Relaxed structures from a DFT study of interstitial Ge near the interface of HfO2/SiO2 on Si0.75Ge0.25(001) strained to Si

They can include metastable forms and reference structures, such as a clean host or a free molecule. Learned potentials proposed many of the starting structures, and made any amorphous part.

A periodic cell (Ge23H4Hf33O130Si100, charge +1, net moment 1 μB), relaxed in r2SCAN:
290
Lattice="10.8885 0 0 0 10.8885 0 1.0626 -0.3853 38.1647" pbc="T T T"
O 2.825 2.794 0.069
O 8.223 8.182 0.111
Si 4.014 3.915 0.168
Si 9.409 9.294 0.152
Si 4.039 9.411 0.245
Si 1.572 1.779 0.292
Si 1.953 7.083 0.259
Si 7.167 6.983 0.372
Si 7.48 1.838 0.452
Si 9.134 3.599 0.465
Si 0.167 8.153 1.428
Ge 2.798 0.084 1.502
Si 5.665 2.863 1.543
Si 8.476 0.081 1.611
Si 3.029 5.531 1.606
Ge 5.546 8.184 1.596
Ge 0.05 2.769 1.748
Ge 8.288 5.412 1.72
Si 4.245 1.491 2.836
Si 9.777 6.824 2.949
Si 1.432 9.535 2.873
Ge 6.976 9.621 2.93
Ge 1.519 4.25 2.976
Si 6.899 4.119 3.126
Si 4.323 6.799 3.074
Si 9.738 1.308 3.15
Si 5.579 0.165 4.227
Si 2.756 8.11 4.22
Ge 2.914 2.796 4.337
Ge 8.377 8.197 4.345
Si 0.236 -0.035 4.435
Si 8.332 2.722 4.413
Si 0.16 5.523 4.429
Si 5.637 5.498 4.516
Si 3.802 9.867 5.28
Si 1.528 1.434 5.749
Si 6.966 1.364 5.776
Si 4.26 4.127 5.788
Si 9.723 4.094 5.786
Si 1.537 6.836 5.773
Si 7.091 6.801 5.822
Si 9.757 9.521 5.768
Ge 5.44 10.296 6.945
Ge 8.422 -0.004 7.173
Si 2.841 0.135 7.169
Si 0.204 2.763 7.17
Ge 5.617 2.754 7.161
Ge 2.923 5.496 7.173
Si 8.433 5.46 7.19
Ge 11.064 8.144 7.182
Si 5.908 7.987 7.43
Si 4.322 1.364 8.599
Si 9.778 1.384 8.571
Si 1.579 4.1 8.569
Ge 7.018 4.125 8.574
Si 4.324 6.774 8.632
Si 9.765 6.77 8.63
Ge 1.575 9.546 8.555
Si 7.211 9.472 8.746
Si 2.98 2.798 9.941
Si 5.745 0.01 9.975
Si 11.08 -0.001 9.951
Ge 8.382 2.702 9.984
Si 5.661 5.441 10.016
Si 11.139 5.431 9.978
Ge 2.991 8.188 9.992
Si 8.518 8.121 10.102
Si 1.595 1.394 11.172
Si 9.735 4.107 11.319
Si 4.415 9.559 11.328
Si 7.043 1.334 11.443
Si 4.348 4.087 11.424
Si 1.6 6.797 11.36
Si 7.023 6.808 11.354
Si 9.8 9.539 11.455
Ge 3.006 0.106 12.55
Ge 11.084 2.646 12.58
Si 3.014 5.525 12.742
Si 8.379 -0.039 12.844
Si 5.699 2.708 12.822
Ge 8.374 5.453 12.751
Ge 5.717 8.184 12.793
Si 11.177 8.16 12.764
Ge 1.592 4.062 13.914
Si 1.719 9.585 13.931
Si 4.327 1.314 14.138
Si 9.806 1.304 14.106
Si 9.787 6.832 14.129
Si 7.022 4.081 14.214
Si 4.27 6.904 14.225
Ge 7.071 9.513 14.392
Si 0.584 0.156 15.337
Si 2.668 2.495 15.269
Si 10.958 5.192 15.285
Si 8.749 2.945 15.371
Si 3.311 8.757 15.421
Si 5.866 5.744 15.485
Si 5.102 10.406 15.467
Si 8.286 7.818 15.663
O 1.594 1.367 15.77
O 9.858 4.077 15.837
O 7.095 6.734 15.909
H 0.854 5.799 16.378
O 3.077 3.313 16.602
O 8.205 2.162 16.694
O 11.218 10.215 16.728
H 5.364 -0.039 16.865
O 5.117 5.412 16.889
O 2.502 8.62 16.868
O 8.926 8.075 17.148
Si 1.297 9.337 17.721
O 6.489 3.55 18.021
Si 7.864 2.707 18.186
Si 2.603 3.371 18.153
O 10.043 5.891 18.16
O 1.077 3.961 18.256
Si 5.325 4.643 18.292
Si 9.803 7.478 18.392
O 11.239 8.224 18.409
O 2.697 1.884 18.749
O 9.232 3.456 18.675
O 3.841 4.208 18.815
Si 10.51 4.478 18.833
O 1.979 10.251 18.861
O 7.424 1.503 19.141
O 5.967 5.565 19.453
Si 2.076 0.749 19.704
O 9.005 7.715 19.804
O 0.573 1.271 20.05
O 6.666 10.059 20.139
Si 7.529 0.533 20.419
O 10.732 4.74 20.397
O 9.131 0.256 20.576
O 2.938 0.562 21.047
Si 6.386 5.181 20.975
Si 10.388 1.027 21.21
O 7.828 4.52 21.241
Si 9.192 7.982 21.399
Hf 5.991 8.795 21.478
O 5.277 4.149 21.591
O 6.38 6.655 21.67
O 10.362 8.951 21.738
O 7.083 1.191 21.814
O 3.243 5.746 21.816
Hf 9.71 4.454 22.001
O 4.139 8.22 22.03
O 10.024 2.41 22.053
O 7.852 8.566 22.22
O 2.845 3.129 22.322
Si 3.88 4.354 22.347
O 9.319 6.574 22.252
O 1.54 7.687 22.302
O 11.036 0.273 22.492
Si 3.003 7.175 22.521
O 5.379 10.272 22.735
Hf 3.143 1.026 22.961
O 11.285 4.809 23.305
Hf 0.686 9.224 23.28
O 2.575 9.943 23.448
Hf 7.572 6.632 23.497
Hf 6.57 0.839 23.7
O 4.899 1.955 23.743
O 1.578 1.806 23.892
O 3.83 4.591 24.005
O 6.46 5.001 23.972
Hf 10.423 1.529 24.113
O 8.85 4.854 24.108
O 8.398 1.976 24.162
O 3.336 7.198 24.198
O 5.868 7.61 24.193
Hf 1.836 3.82 24.33
Hf 4.426 9.183 24.282
O 11.452 7.817 24.812
Hf 10.419 6.024 24.891
O 8.721 7.447 24.946
O 10.62 10.589 24.884
O 6.204 10.137 25.05
Hf 5.026 5.916 25.134
O 3.701 0.334 25.206
Hf 7.492 3.598 25.165
O 10.984 3.067 25.409
O 1.368 5.47 25.626
O 6.571 1.66 25.707
Hf 4.531 2.195 25.878
O 2.704 3.001 26.054
O 5.576 4.005 26.082
Hf 2.143 7.309 26.161
O 3.701 8.766 26.183
O 6.685 6.263 26.472
O 3.747 6.015 26.66
O 8.585 9.759 26.675
O 9.773 5.982 26.763
Hf 6.802 -0.258 26.914
Hf 8.28 7.578 26.937
Hf 10.503 10.41 26.937
O 1.435 0.766 26.997
O 1.262 9.11 27.017
O 7.981 3.748 27.058
Hf 3.001 10.468 27.05
O 9.903 1.443 27.178
Hf 0.918 2.706 27.303
O 4.673 0.879 27.504
O 6.478 8.799 27.707
Hf 6.49 4.905 28.038
O 1.926 6.893 28.222
O 9.955 7.933 28.17
O 7.248 1.118 28.348
O 10.371 3.9 28.354
Hf 8.857 2.483 28.523
O 2.218 3.778 28.469
O 4.881 3.653 28.595
Hf 3.358 5.458 28.638
O 8.003 6.161 28.698
Hf 9.934 5.841 28.896
O 5.203 6.372 28.999
O 2.747 9.709 29.012
O 10.596 10.323 29.021
Hf 0.814 8.501 29.121
Hf 5.574 1.868 29.343
O 0.898 1.852 29.496
O 7.273 3.455 29.548
Hf 5.743 8.312 29.532
O 5.385 10.465 29.803
O 3.706 1.493 30.046
Hf 2.331 2.953 30.343
O 11.046 6.926 30.264
O 9.251 1.87 30.425
O 2.881 5.101 30.529
O 7.359 8.192 30.514
Hf 10.871 0.477 30.729
Hf 3.583 10.348 30.66
O 9.506 4.655 30.879
O 4.376 8.453 31.035
O 0.895 9.35 31.032
O 5.825 2.488 31.379
Hf 7.9 3.229 31.532
O 1.92 0.845 31.748
O 1.025 3.676 31.795
Si 10.547 4.492 32.092
Si 7.68 8.392 32.082
O 3.469 3.365 32.217
O 7.044 4.916 32.21
Hf 11.131 7.852 32.269
O 9.85 0.08 32.426
O 2.36 7.2 32.404
O 9.139 7.829 32.358
O 7.428 9.939 32.459
Si 4.802 2.586 32.646
Hf 2.481 5.172 32.592
O 7.774 1.697 32.782
O 11.201 5.799 32.768
O 3.187 9.825 32.847
O 6.466 7.577 32.897
O 4.235 1.107 33.04
Si 8.375 0.234 33.061
Si 2.722 0.462 33.13
O 4.689 5.927 33.082
Hf 4.025 7.939 33.09
O 9.723 3.574 33.193
Si 6.338 5.924 33.22
O 5.414 3.314 33.975
O 11.17 8.708 34.068
O 1.896 0.769 34.451
O 2.393 5.18 34.564
O 7.148 5.821 34.639
O 8.223 0.054 34.691
Si 9.944 3.425 34.845
O 3.384 7.597 34.961
O 11.469 2.879 35.195
O 8.756 2.502 35.407
O 9.609 4.902 35.401
O 9.222 7.455 35.386
O 3.452 2.543 35.468
Si 5.077 2.802 35.494
Si 10.721 8.128 35.488
Si 1.92 1.962 35.551
Si 8.454 6.043 35.583
Si 2.402 6.438 35.57
Si 7.768 1.237 35.685
O 6.157 1.575 35.666
O 11.789 6.98 35.891
O 5.398 3.821 36.736
O 10.752 9.22 36.733
O 1.821 1.285 37.028
O 2.819 5.862 37.047
O 7.842 5.957 37.095
O 8.09 0.772 37.198
H 5.768 9.584 37.206
H 10.711 3.671 37.326
O 3.965 7.945 37.96

A periodic cell (Ge23H4Hf33O130Si100, charge +1, net moment 1 μB), relaxed in r2SCAN:
290
Lattice="10.8885 0 0 0 10.8885 0 1.0626 -0.3853 38.1647" pbc="T T T"
O 2.841 2.775 0.08
O 8.298 8.154 0.127
Si 4.043 3.878 0.189
Si 9.472 9.28 0.167
Si 4.066 9.401 0.246
Si 1.585 1.764 0.303
Si 1.991 7.067 0.265
Si 7.204 6.985 0.377
Si 7.503 1.821 0.454
Si 9.146 3.59 0.462
Ge 2.823 0.071 1.506
Si 0.231 8.141 1.47
Si 8.527 0.072 1.595
Si 5.683 2.809 1.572
Si 3.062 5.513 1.609
Ge 5.582 8.189 1.597
Ge 0.062 2.766 1.749
Ge 8.302 5.4 1.719
Si 4.289 1.41 2.876
Si 9.805 6.799 2.947
Si 1.501 9.54 2.924
Ge 7.035 9.624 2.909
Ge 1.547 4.231 2.973
Si 6.914 4.102 3.12
Si 4.339 6.802 3.071
Si 9.751 1.309 3.155
Si 5.617 0.065 4.274
Ge 2.938 2.762 4.32
Si 2.843 8.143 4.293
Ge 8.399 8.179 4.323
Si 0.246 -0.038 4.436
Si 8.325 2.711 4.42
Si 0.184 5.506 4.425
Si 5.649 5.486 4.497
Si 4.265 9.516 5.6
Si 1.542 1.427 5.737
Si 6.944 1.34 5.767
Si 4.243 4.133 5.766
Si 9.712 4.101 5.773
Si 1.547 6.84 5.76
Si 7.053 6.836 5.804
Si 9.759 9.513 5.755
Ge 8.409 0 7.141
Ge 5.605 2.776 7.147
Ge 2.86 0.059 7.196
Si 11.082 2.752 7.154
Ge 2.902 5.49 7.165
Si 8.403 5.478 7.172
Ge 11.056 8.136 7.169
Si 5.659 8.154 7.206
Si 5.396 10.637 7.389
Si 9.752 1.383 8.551
Si 1.528 4.123 8.553
Ge 7.009 4.135 8.569
Si 4.304 6.808 8.582
Si 9.739 6.773 8.609
Ge 1.518 9.514 8.611
Si 7.127 9.473 8.642
Si 4.266 1.487 8.675
Si 5.701 0.021 9.972
Si 11.028 0.009 9.952
Ge 8.361 2.702 9.971
Si 2.892 2.877 9.984
Si 11.096 5.441 9.973
Si 5.637 5.47 9.976
Si 8.451 8.116 10.034
Ge 2.963 8.164 9.994
Si 1.55 1.398 11.173
Si 9.702 4.111 11.314
Si 6.99 6.817 11.335
Si 4.373 9.556 11.315
Si 7.015 1.351 11.439
Si 4.318 4.14 11.416
Si 1.559 6.797 11.362
Si 9.718 9.553 11.418
Ge 2.972 0.114 12.537
Ge 11.05 2.658 12.583
Ge 8.339 5.463 12.737
Si 11.114 8.176 12.729
Si 8.337 -0.027 12.844
Si 5.663 2.735 12.801
Si 2.974 5.544 12.754
Ge 5.692 8.197 12.781
Ge 1.561 4.069 13.919
Si 1.667 9.596 13.907
Si 4.294 1.332 14.114
Si 9.771 1.314 14.103
Si 9.749 6.845 14.114
Si 6.985 4.097 14.204
Si 4.24 6.923 14.22
Ge 7.036 9.524 14.391
Si 0.55 0.167 15.331
Si 2.641 2.501 15.265
Si 10.921 5.207 15.274
Si 8.711 2.957 15.362
Si 3.269 8.775 15.399
Si 5.062 10.425 15.447
Si 5.835 5.757 15.482
Si 8.257 7.828 15.66
O 1.572 1.368 15.764
O 9.817 4.094 15.823
O 7.065 6.746 15.904
H 0.812 5.818 16.369
O 3.064 3.31 16.599
O 8.174 2.174 16.686
O 11.187 10.224 16.722
H 5.316 -0.017 16.846
O 5.095 5.418 16.889
O 2.471 8.635 16.85
O 8.904 8.075 17.143
Si 1.271 9.349 17.713
O 6.469 3.556 18.026
Si 2.587 3.375 18.15
Si 7.845 2.713 18.184
O 1.06 3.965 18.243
O 10.026 5.896 18.16
Si 5.307 4.651 18.294
Si 9.783 7.483 18.389
O 11.217 8.232 18.401
O 9.217 3.46 18.664
O 2.683 1.891 18.75
O 3.822 4.216 18.812
Si 10.495 4.481 18.828
O 1.959 10.26 18.85
O 7.413 1.506 19.138
O 5.952 5.573 19.454
Si 2.064 0.752 19.703
O 8.99 7.721 19.803
O 0.562 1.275 20.052
O 6.658 10.062 20.139
Si 7.52 0.537 20.418
O 10.724 4.737 20.392
O 9.121 0.259 20.575
O 2.928 0.56 21.043
Si 6.384 5.185 20.973
Si 10.378 1.028 21.213
O 7.827 4.522 21.231
Si 9.188 7.986 21.398
Hf 5.99 8.797 21.481
O 5.278 4.151 21.59
O 6.382 6.658 21.67
O 10.364 8.948 21.732
O 7.076 1.196 21.814
O 3.243 5.746 21.816
Hf 9.706 4.456 22.001
O 4.138 8.22 22.03
O 10.018 2.412 22.055
O 9.314 6.575 22.247
O 7.851 8.572 22.222
O 2.848 3.128 22.321
Si 3.881 4.355 22.348
O 1.54 7.687 22.303
O 11.024 0.271 22.493
Si 3.003 7.175 22.522
O 5.375 10.275 22.737
Hf 3.146 1.024 22.958
O 11.286 4.807 23.303
Hf 0.684 9.223 23.279
O 2.573 9.943 23.447
Hf 7.573 6.634 23.5
Hf 6.571 0.839 23.702
O 4.899 1.955 23.746
O 1.579 1.803 23.887
O 3.831 4.592 24.004
O 6.462 5.002 23.971
Hf 10.424 1.528 24.117
O 8.852 4.854 24.106
O 8.399 1.974 24.164
O 3.337 7.198 24.198
O 5.869 7.611 24.194
Hf 1.837 3.818 24.328
Hf 4.425 9.184 24.285
O 11.454 7.816 24.812
Hf 10.422 6.022 24.891
O 8.725 7.446 24.947
O 10.624 10.588 24.887
O 6.208 10.135 25.05
Hf 5.029 5.914 25.136
O 3.705 0.329 25.207
Hf 7.493 3.597 25.166
O 10.989 3.066 25.41
O 1.371 5.469 25.623
O 6.573 1.659 25.708
Hf 4.534 2.192 25.881
O 2.707 2.999 26.052
O 5.578 4.003 26.081
Hf 2.146 7.306 26.162
O 3.705 8.763 26.185
O 6.691 6.259 26.472
O 3.75 6.013 26.66
O 8.59 9.757 26.678
O 9.779 5.98 26.764
Hf 6.806 -0.261 26.915
Hf 8.286 7.575 26.94
Hf 10.508 10.407 26.94
O 1.442 0.764 26.999
O 1.267 9.107 27.019
O 7.986 3.744 27.058
Hf 3.006 10.464 27.054
O 9.911 1.441 27.179
Hf 0.925 2.703 27.305
O 4.679 0.874 27.506
O 6.485 8.795 27.708
Hf 6.497 4.902 28.04
O 1.931 6.889 28.222
O 9.961 7.931 28.173
O 7.256 1.115 28.347
O 10.378 3.897 28.355
Hf 8.864 2.48 28.525
O 2.228 3.776 28.47
O 4.891 3.648 28.597
Hf 3.365 5.457 28.639
O 8.01 6.157 28.7
Hf 9.942 5.839 28.899
O 5.211 6.369 28.999
O 2.756 9.705 29.014
O 10.606 10.32 29.024
Hf 0.822 8.498 29.124
Hf 5.585 1.864 29.348
O 0.91 1.851 29.498
Hf 5.754 8.308 29.536
O 7.284 3.453 29.551
O 5.395 10.46 29.804
O 3.718 1.488 30.049
Hf 2.344 2.95 30.345
O 11.055 6.923 30.267
O 9.262 1.867 30.425
O 2.893 5.098 30.53
O 7.371 8.188 30.516
Hf 10.885 0.475 30.731
Hf 3.593 10.343 30.663
O 9.52 4.652 30.883
O 4.388 8.448 31.037
O 0.909 9.347 31.034
O 5.839 2.485 31.384
Hf 7.914 3.226 31.536
O 1.933 0.841 31.751
O 1.04 3.673 31.797
Si 10.561 4.488 32.096
Si 7.695 8.391 32.084
O 3.485 3.363 32.218
O 7.06 4.913 32.217
Hf 11.147 7.849 32.274
O 9.866 0.077 32.426
O 2.375 7.196 32.407
O 9.155 7.83 32.36
O 7.442 9.938 32.457
Hf 2.496 5.168 32.596
Si 4.817 2.583 32.653
O 7.791 1.694 32.785
O 11.216 5.796 32.771
O 3.202 9.822 32.85
O 6.482 7.576 32.9
O 4.248 1.105 33.044
Si 8.391 0.231 33.062
Si 2.736 0.459 33.134
O 4.707 5.925 33.085
Hf 4.04 7.935 33.096
O 9.74 3.569 33.197
Si 6.356 5.923 33.225
O 5.427 3.31 33.985
O 11.193 8.703 34.073
O 1.911 0.765 34.456
O 2.418 5.168 34.566
O 7.168 5.824 34.644
O 8.245 0.046 34.691
Si 9.96 3.42 34.851
O 3.402 7.588 34.965
O 11.486 2.873 35.202
O 8.773 2.495 35.41
O 9.624 4.898 35.404
O 9.247 7.455 35.39
O 3.47 2.534 35.479
Si 5.096 2.788 35.503
Si 10.749 8.119 35.494
Si 1.937 1.955 35.561
Si 8.476 6.044 35.587
Si 2.423 6.425 35.574
Si 7.786 1.228 35.686
O 6.174 1.558 35.66
O 11.808 6.96 35.884
O 10.804 9.203 36.745
O 5.428 3.792 36.756
O 1.837 1.273 37.035
O 2.837 5.852 37.052
O 7.867 5.967 37.099
O 8.104 0.763 37.199
H 5.784 9.587 37.208
H 10.726 3.663 37.326
O 4.005 7.922 37.957

A periodic cell (Ge23H4Hf33O130Si100, charge -1, net moment 1 μB), relaxed in r2SCAN:
290
Lattice="10.8885 0 0 0 10.8885 0 1.0626 -0.3853 38.1647" pbc="T T T"
O 8.216 8.183 0.058
Si 3.995 3.957 0.157
Si 9.385 9.312 0.171
Si 1.58 1.798 0.293
Si 1.933 7.11 0.29
Si 4.033 9.412 0.26
Si 7.162 6.994 0.392
Si 7.463 1.86 0.472
Si 9.13 3.607 0.48
Si 0.151 8.188 1.45
Ge 2.805 0.108 1.498
Si 5.652 2.934 1.505
Si 8.445 0.088 1.624
Si 3.006 5.542 1.617
Ge 5.539 8.187 1.616
Ge 8.295 5.428 1.736
Ge 0.048 2.771 1.756
Si 4.267 1.548 2.787
Si 1.445 9.553 2.883
Ge 1.503 4.259 2.992
Si 9.77 6.847 2.979
Ge 6.951 9.64 2.958
Si 6.902 4.122 3.133
Si 4.308 6.796 3.091
Si 9.716 1.314 3.161
Si 5.528 0.21 4.189
Si 2.779 8.15 4.237
Ge 2.91 2.795 4.324
Si 0.229 -0.025 4.434
Si 8.283 2.691 4.45
Si 0.152 5.532 4.449
Ge 8.351 8.209 4.374
Si 5.635 5.493 4.523
Si 3.85 9.908 5.245
Si 1.484 1.475 5.741
Si 6.907 1.269 5.795
Si 4.263 4.107 5.79
Si 9.695 4.096 5.787
Si 1.561 6.844 5.77
Si 9.758 9.528 5.78
Si 7.075 6.791 5.851
Si 5.341 10.024 6.938
Ge 2.824 0.144 7.147
Ge 8.401 -0.017 7.178
Ge 5.619 2.718 7.153
Si 11.069 2.792 7.164
Ge 2.938 5.489 7.176
Si 8.423 5.452 7.196
Ge 11.062 8.127 7.178
Si 5.954 7.927 7.519
Si 4.365 1.305 8.575
Si 9.796 1.36 8.557
Si 1.594 4.086 8.566
Ge 7.022 4.088 8.567
Si 9.768 6.757 8.634
Ge 1.575 9.506 8.564
Si 4.355 6.718 8.665
Si 7.235 9.451 8.739
Si 5.773 -0.029 9.93
Si 11.102 -0.016 9.95
Si 3.03 2.776 9.907
Ge 8.394 2.666 9.977
Si 5.681 5.388 10.038
Si 11.156 5.418 9.97
Ge 3.014 8.159 9.986
Si 8.551 8.138 10.102
Si 1.634 1.383 11.15
Si 9.75 4.084 11.302
Si 7.055 6.795 11.335
Si 4.44 9.546 11.306
Si 7.044 1.297 11.435
Si 4.362 4.052 11.438
Si 1.62 6.779 11.362
Si 9.836 9.527 11.469
Ge 3.036 0.09 12.54
Ge 11.111 2.627 12.558
Ge 8.399 5.44 12.736
Si 3.036 5.503 12.743
Si 8.403 -0.05 12.84
Si 5.722 2.681 12.825
Si 11.21 8.15 12.773
Ge 5.735 8.166 12.772
Ge 1.609 4.04 13.909
Si 1.754 9.573 13.938
Si 4.354 1.292 14.141
Si 9.833 1.295 14.099
Si 9.809 6.816 14.125
Si 7.046 4.069 14.201
Si 4.291 6.892 14.218
Ge 7.09 9.495 14.376
Si 0.612 0.15 15.331
Si 2.689 2.473 15.259
Si 10.977 5.174 15.276
Si 8.774 2.941 15.357
Si 3.343 8.744 15.424
Si 5.896 5.734 15.466
Si 5.13 10.387 15.468
Si 8.299 7.806 15.647
O 1.619 1.355 15.804
O 9.879 4.066 15.869
O 7.117 6.718 15.941
H 0.867 5.777 16.38
O 3.101 3.296 16.605
O 8.222 2.168 16.697
O 11.238 10.211 16.738
H 5.395 -0.065 16.871
O 5.142 5.39 16.882
O 2.531 8.611 16.891
O 8.938 8.071 17.15
Si 1.317 9.329 17.712
Si 2.625 3.363 18.142
O 6.509 3.544 18.076
Si 7.888 2.703 18.18
O 10.056 5.889 18.184
O 1.099 3.952 18.276
Si 5.338 4.639 18.283
Si 9.818 7.481 18.378
O 11.255 8.223 18.424
O 9.251 3.446 18.704
O 2.714 1.884 18.769
O 3.857 4.202 18.821
Si 10.529 4.471 18.826
O 1.984 10.24 18.879
O 7.461 1.49 19.14
O 5.96 5.574 19.458
Si 2.081 0.742 19.697
O 9.023 7.719 19.809
O 0.578 1.27 20.056
O 6.675 10.06 20.15
Si 7.541 0.535 20.42
O 10.746 4.732 20.402
O 9.136 0.246 20.616
Si 6.381 5.181 20.97
O 2.934 0.563 21.057
Si 10.4 1.027 21.218
O 7.825 4.529 21.259
Si 9.197 7.98 21.397
Hf 5.994 8.789 21.47
O 5.275 4.15 21.599
O 6.37 6.652 21.678
O 7.078 1.2 21.812
O 3.241 5.752 21.823
O 10.351 8.957 21.771
Hf 9.716 4.457 21.989
O 4.139 8.226 22.044
O 10.031 2.409 22.066
O 7.849 8.555 22.219
O 2.837 3.137 22.33
Si 3.877 4.358 22.349
O 9.326 6.574 22.258
O 1.538 7.693 22.312
O 11.061 0.281 22.5
Si 3.002 7.18 22.528
O 5.392 10.265 22.736
Hf 3.135 1.03 22.96
O 11.282 4.812 23.312
Hf 0.687 9.232 23.292
Hf 7.573 6.626 23.492
O 2.58 9.945 23.458
Hf 6.569 0.843 23.694
O 4.896 1.954 23.739
O 1.58 1.814 23.907
O 3.828 4.594 24.008
O 6.457 5.001 23.977
Hf 10.425 1.536 24.117
O 8.848 4.859 24.118
O 8.398 1.976 24.166
O 3.335 7.2 24.204
O 5.869 7.61 24.2
Hf 1.834 3.827 24.336
Hf 4.431 9.185 24.281
O 11.451 7.825 24.822
Hf 10.416 6.031 24.892
O 8.715 7.451 24.946
O 10.616 10.595 24.889
Hf 5.026 5.919 25.139
O 6.203 10.143 25.053
O 3.701 0.341 25.213
Hf 7.491 3.602 25.167
O 10.982 3.072 25.416
O 1.365 5.478 25.63
O 6.568 1.667 25.705
Hf 4.528 2.198 25.876
O 2.704 3.008 26.061
O 5.575 4.009 26.085
Hf 2.144 7.315 26.169
O 3.7 8.773 26.186
O 6.681 6.272 26.475
O 3.746 6.02 26.663
O 8.58 9.768 26.677
O 9.772 5.994 26.764
Hf 6.798 -0.245 26.916
Hf 8.278 7.586 26.938
Hf 10.5 10.416 26.945
O 1.433 0.772 26.995
O 1.263 9.119 27.022
O 7.98 3.759 27.058
Hf 2.998 10.473 27.056
O 9.899 1.449 27.182
Hf 0.917 2.711 27.313
O 4.674 0.887 27.504
O 6.469 8.814 27.709
Hf 6.489 4.914 28.042
O 1.935 6.908 28.226
O 9.954 7.949 28.169
O 7.246 1.132 28.347
O 10.369 3.912 28.35
Hf 8.857 2.494 28.529
O 2.215 3.791 28.47
O 4.88 3.67 28.597
Hf 3.36 5.466 28.649
O 8.001 6.176 28.696
Hf 9.932 5.851 28.903
O 5.204 6.385 29.001
O 2.745 9.728 29.021
O 10.593 10.334 29.024
Hf 0.811 8.511 29.131
Hf 5.572 1.882 29.35
O 0.892 1.864 29.487
O 7.275 3.471 29.546
Hf 5.733 8.327 29.538
O 5.388 10.49 29.811
O 3.698 1.511 30.032
Hf 2.321 2.967 30.349
O 11.048 6.931 30.256
O 9.254 1.888 30.422
O 2.878 5.109 30.53
O 7.349 8.201 30.511
Hf 10.867 0.489 30.738
Hf 3.587 10.37 30.672
O 9.503 4.678 30.864
O 4.369 8.473 31.031
O 0.875 9.36 31.037
O 5.81 2.516 31.368
Hf 7.894 3.251 31.542
O 1.911 0.858 31.736
O 1.011 3.687 31.79
Si 10.534 4.507 32.089
Si 7.673 8.396 32.083
O 3.452 3.371 32.215
O 7.03 4.938 32.198
O 9.133 7.828 32.337
Hf 11.126 7.867 32.294
O 9.837 0.099 32.422
O 2.353 7.21 32.399
O 7.427 9.944 32.452
Si 4.791 2.597 32.644
Hf 2.472 5.182 32.612
O 7.753 1.699 32.749
O 11.194 5.811 32.763
O 3.167 9.834 32.837
O 6.456 7.588 32.893
O 4.228 1.104 32.996
Si 8.36 0.247 33.065
Si 2.708 0.474 33.129
O 4.678 5.941 33.078
Hf 4.011 7.949 33.109
O 9.694 3.592 33.173
Si 6.329 5.933 33.227
O 5.408 3.323 33.961
O 11.137 8.738 34.065
O 1.877 0.782 34.438
O 2.391 5.205 34.566
O 7.137 5.83 34.636
O 8.194 0.077 34.684
Si 9.925 3.442 34.844
O 3.365 7.612 34.953
O 11.454 2.892 35.152
O 8.726 2.52 35.367
O 3.433 2.56 35.405
O 9.597 4.925 35.372
O 9.198 7.472 35.356
Si 5.057 2.829 35.497
Si 10.691 8.154 35.5
Si 1.905 1.978 35.55
Si 8.44 6.059 35.599
Si 2.381 6.457 35.593
Si 7.746 1.257 35.699
O 6.136 1.597 35.654
O 11.76 6.991 35.843
O 5.366 3.874 36.699
O 10.74 9.237 36.731
O 1.812 1.309 37.013
O 2.783 5.892 37.059
O 7.836 5.963 37.097
O 8.092 0.799 37.192
H 5.767 9.563 37.208
H 10.68 3.659 37.318
O 3.958 7.949 37.946
O 3.882 2.433 38.153
